Calculated properties

[r²SCAN] Pd₉V₂Y (space group P4/mmm), neutral vanadium-on-Pd antisite defect (site 3 of 4), supercell of 24 atoms: electronic density of states near the Fermi level (within about 0.4 eV) = 0.677 states/eV per atom, spin polarization around the Fermi energy = 54.46 %, total spin moment per cell = 9.147 μ_B, maximum spin magnetic moment on a single atom = 1.988 μ_B
[HSE] In₇Au₂Sr₃ (space group C2/m), Sn substitutional on In (Sn_In) (7-fold site), 1/21 substitution: electronic density of states near the Fermi level (within about 0.4 eV) = 0.353 states/eV per atom
[HSE12] Cu₃Ti₅ (space group P4/mmm), Mg substitutional on Ti (Mg_Ti) (site 2 of 3), 1/20 substitution: electronic density of states near the Fermi level (within about 0.4 eV) = 0.532 states/eV per atom
[rVV10] W₃Ta₂S₈Se₂ (space group P1): electronic density of states near the Fermi level (within about 0.4 eV) = 0.276 states/eV per atom
[optB88-vdW] C15 Cr₂Nb, Au substitutional on Nb (Au_Nb), 1/8 substitution: electronic density of states near the Fermi level (within about 0.4 eV) = 1.057 states/eV per atom
[SG4] CaSrBa₂ (space group F4̄3m): electronic density of states near the Fermi level (within about 0.4 eV) = 1.404 states/eV per atom
[GGA-PBEsol] Nb₂ScO₆ (space group P2₁/c): electronic density of states near the Fermi level (within about 0.4 eV) = 0.383 states/eV per atom, G_VRH = 89.95 GPa, Young's modulus E in the Hill approximation = 235.5 GPa, Poisson's ratio (Hill) = 0.309, longitudinal acoustic velocity (polycrystalline average) = 7.950 km/s, vt (polycrystal) = 4.181 km/s
[r²SCAN+SOC] SnZrTe₄ (space group Imma): electronic density of states near the Fermi level (within about 0.4 eV) = 0.421 states/eV per atom
[r²SCAN] Sn₄Ga₃MgSr₂ (space group C222), Bi substitutional on Sn (Bi_Sn) (site 1 of 3), 1/12 substitution: electronic density of states near the Fermi level (within about 0.4 eV) = 0.306 states/eV per atom
[r²SCAN+D3(BJ)] Mg3Y3AuAgCu (space group P3): electronic density of states near the Fermi level (within about 0.4 eV) = 0.746 states/eV per atom
[r²SCAN] IrV₂Ti (space group F4̄3m), neutral Ti-on-vanadium antisite defect (Ti_V) (next to 4 Ir and 4 V), supercell of 32 atoms: electronic density of states near the Fermi level (within about 0.4 eV) = 0.883 states/eV per atom
[GGA-PBEsol] Cr₄WTa (space group F4̄3m), neutral vacant Ta site (Va_Ta), supercell of 24 atoms: electronic density of states near the Fermi level (within about 0.4 eV) = 0.956 states/eV per atom
[r²SCAN+D3(BJ)] Rh₂HgPdO₆ (space group Cmmm), As substitutional on O (As_O) (2-fold site), 1/18 substitution: electronic density of states near the Fermi level (within about 0.4 eV) = 0.621 states/eV per atom
[r²SCAN] 6R-TaS₂, Au substitutional on Ta (Au_Ta) (site 1 of 2), 1/8 substitution: electronic density of states near the Fermi level (within about 0.4 eV) = 0.488 states/eV per atom
[HSE] InCoRhSc (space group F4̄3m), neutral vacant Sc site (Va_Sc), supercell of 32 atoms: electronic density of states near the Fermi level (within about 0.4 eV) = 0.251 states/eV per atom
[HSEsol] Pt₃PdGe₂ (space group Pmc2₁), neutral vacant Pt site (Va_Pt) (site 1 of 3), supercell of 24 atoms: electronic density of states near the Fermi level (within about 0.4 eV) = 0.159 states/eV per atom